Formula; Symmetry; Case; Functional; Result
NaGaTe2; I-42d; on the lattice of AgGaTe2; PBEsol+D3; hole conductivity effective mass (directional harmonic mean) 0.400 mₑ
PdAs₂ (palladium diarsenide); #15; -; DFT (PBEsol); computed smallest direct gap 0.503 eV